First-principles data

Crystal	Space group	System	Method	Work function φ [eV]
Bi4Y5Te	I4/m	(100) slab, thickness t = 9.8 Å	DFT (PBEsol)	3.70
Ta5W4Pt	P4/mmm	(110) surface, 4.6 Å film	HSE06 hybrid DFT	4.71
NiCo2PdGe2	P3m1	(11-20) slab, thickness t = 4.0 Å	DFT (PBEsol)	4.73
NiFe3Mn	I4mm	(100) slab, thickness t = 9.7 Å	DFT (PBEsol)	4.16